formula	space group	method	G_VRH [GPa]	aggregate Young's modulus Y (VRH) [GPa]	Hill-averaged Poisson ratio	polycrystalline longitudinal sound velocity [km s⁻¹]	speed of sound (shear waves, polycrystal) [km s⁻¹]	elastic Debye temperature θD [K]
ordered Ta₀.₇₅Nb₀.₂₅C	Pmmm, orthorhombic	PET-OMAD-S (machine-learned potential)	149.3	384.1	0.286	6.202	3.397	507.5